Calculated properties

* N dopant on the O site at the 180° (010) domain wall in orthorhombic Pca2_1 ZrO2, tetragonal mode preserved across the wall, polar layers in registry, charge state -1, defect at (0.25, 0.75, 0.25) in the nonpolar parent cell, 3-fold coordinated O site, one defect per 54 Å² of wall, wall motion with O remaining inside its cation tetrahedron: r2SCAN+rVV10 (remark: not checked against measurements) energy barrier for moving the defect-free domain wall over the same wall area 0.096 eV